Computed values

Formula & Symmetry & Case & Theory & Energy relative to the unstrained cell [meV/atom] & Mean in-plane stress, positive in tension [GPa] \\
\hline
rock salt lanthanum mononitride & No. 225 & +1% biaxial strain parallel to (001) & PBE+D3(BJ) & 2.926 & 2.384 \\